LAK on r²SCAN geometries predicts that an O atom (bonded to 1 Ga and 2 Zn; 3.45 Å from the defect) at an O vacancy (charge 0; the missing O was bonded to 2 In and 1 Ga; nearest metals Ga at 1.2 Å, In at 1.8 Å, In at 2.6 Å, Ga at 3.3 Å and Zn at 3.6 Å) in low-density non-crystalline InGaZnO4 (mass density 5.53 g/cm³) (remark: such values missed their lab check; a learned potential made the glass) has a quadrupole coupling C_Q of ¹⁷O of 4.72 MHz.